Within r²SCAN+SOC, Ag-site Au (Au_Ag) (site 1 of 4) in Ag₄Cu₃Al (space group R3m, No. 160) (sublattice concentration 1/16) is found to have a density of states within about 0.4 eV of the Fermi energy of 0.272 states/eV per atom. Within rVV10, In substituting for Ga (site 1 of 3) in Sr2Pd3AuGa4 (space group P-4m2) (1 in 16) is found to have a density of states within about 0.4 eV of the Fermi energy of 0.505 states/eV per atom. Ta₂Mn₂NbNi (space group C2/m, No. 12) was studied in BEEF-vdW, where its density of states within about 0.4 eV of the Fermi energy equals 1.121 states/eV per atom. Mo-site Fe (Fe_Mo) in V₃Mo₃Sb₂ (space group R32, No. 155) (sublattice concentration 1/12) was studied in r2SCAN meta-GGA (remark: doubtful), where its density of states within about 0.4 eV of the Fermi energy equals 0.622 states/eV per atom, its near-EF spin polarization equals 1.12 %, its total spin magnetic moment of the cell equals 2.584 μ_B and its maximum spin magnetic moment on a single atom equals 2.763 μ_B. Within HSE06 hybrid DFT, Sn-site Pb (Pb_Sn) in K₂NbSnO₆ (space group Fm-3m, No. 225) (sublattice concentration 1/4) is found to have a density of states within about 0.4 eV of the Fermi energy of 0.426 states/eV per atom. CaMgCu (space group Pbcm, No. 57) was studied in HSE06 hybrid DFT, where its density of states within about 0.4 eV of the Fermi energy equals 0.439 states/eV per atom. Within optPBE-vdW, a neutral Cu vacancy (site 3 of 3) in Rh3Cu5 (space group R-3m) (32-atom cell) is found to have a density of states within about 0.4 eV of the Fermi energy of 0.950 states/eV per atom. A neutral N interstitial in CaLa4Te5 (space group I4/m) (30-atom cell) was studied in DFT (PBEsol), where its density of states within about 0.4 eV of the Fermi energy equals 0.511 states/eV per atom. Within optB88-vdW, Sn-site Sb (Sb_Sn) (next to 6 S) in NbSnS₃Se (space group P3m1, No. 156) (sublattice concentration 1/6) is found to have a density of states within about 0.4 eV of the Fermi energy of 0.415 states/eV per atom. rock-salt InAs (space group Fm-3m) was studied in r²SCAN-L (remark: doubtful), where its density of states within about 0.4 eV of the Fermi energy equals 0.541 states/eV per atom. Within vdW-DF-C09, a neutral Mo-on-Ti antisite defect (Mo_Ti) in TiMoSi (space group Pnma, No. 62) (supercell of 24 atoms) is found to have a density of states within about 0.4 eV of the Fermi energy of 0.601 states/eV per atom. Within HSE06 hybrid DFT, a neutral B interstitial in NbPt3 (space group I4/mmm) (36-atom cell) is found to have a density of states within about 0.4 eV of the Fermi energy of 0.395 states/eV per atom. Within HSE06 hybrid DFT, a neutral Rh vacancy in CuRh2O4 (space group Fd-3m) (28-atom cell) is found to have a density of states within about 0.4 eV of the Fermi energy of 0.121 states/eV per atom, a near-EF spin polarization of -84.86 %, a total spin magnetic moment of the cell of 7 μ_B and a maximum spin magnetic moment on a single atom of 0.731 μ_B. Within HSE12, a neutral Ti vacancy (V_Ti) (next to 4 Cu and 4 Ru) in Ti₃RuCu₂ (space group P4/mmm, No. 123) (supercell of 24 atoms) is found to have a density of states within about 0.4 eV of the Fermi energy of 0.412 states/eV per atom, a near-EF spin polarization of -12.81 % and a maximum spin magnetic moment on a single atom of 1.225 μ_B. MnFe₃N₄ (space group I-42m, No. 121) was studied in DFT (PBEsol), where its density of states within about 0.4 eV of the Fermi energy equals 0.799 states/eV per atom. Within DFT-LDA, a neutral Zr interstitial in Zr4GaSi (space group I422) (24-atom cell) is found to have a density of states within about 0.4 eV of the Fermi energy of 0.727 states/eV per atom. Si substituting for Al in TiNi2Al (space group Fm-3m) (1 in 8) was studied in DFT (PBEsol), where its density of states within about 0.4 eV of the Fermi energy equals 0.756 states/eV per atom. Within BLYP, a neutral Nb interstitial (Nbᵢ) in SrNbIr₂Al (space group I-4m2, No. 119) (supercell of 25 atoms) is found to have a density of states within about 0.4 eV of the Fermi energy of 0.699 states/eV per atom. Within r²SCAN+D3(BJ)-ATM, a neutral Cu vacancy (V_Cu) in CaCu₂Sb₂O₄Se₂ (space group I4/mmm, No. 139) (supercell of 44 atoms) is found to have a density of states within about 0.4 eV of the Fermi energy of 0.363 states/eV per atom. CsPdTe (space group C2/m) was studied in DFT (PBEsol), where its density of states within about 0.4 eV of the Fermi energy equals 0.494 states/eV per atom. Au4AgIn (space group C2/m) was studied in rSCAN, where its density of states within about 0.4 eV of the Fermi energy equals 0.282 states/eV per atom. Ti₃VSi₂Ge₂ (space group Pmmm, No. 47) was studied in HSE06 hybrid DFT, where its density of states within about 0.4 eV of the Fermi energy equals 0.401 states/eV per atom. Within DFT (PBEsol), N substituting for O (next to 2 Ti and 1 W) in WTiO4 (space group I-4m2) (25% N) is found to have a density of states within about 0.4 eV of the Fermi energy of 0.384 states/eV per atom. Within HSE06 hybrid DFT, a neutral Ti-on-Zr antisite defect (Ti_Zr) in Zr₂Ti₃C₅ (space group R-3m, No. 166) (supercell of 40 atoms) is found to have a density of states within about 0.4 eV of the Fermi energy of 0.107 states/eV per atom.